{"compound": "atomic H adsorbed on Al-terminated Al3Ta(110) precovered with 7.2 Br per nm²", "system": "1.4 nm² cell", "method": "rev-vdW-DF2", "remark": "the surface itself rearranges; the layer has a lower arrangement that the search missed; may include a further rebuilding of the surface", "closest H(ads)–Ta(surf) contact [Å]": 1.84, "closest H(ads)–Al(surf) contact [Å]": 2.00}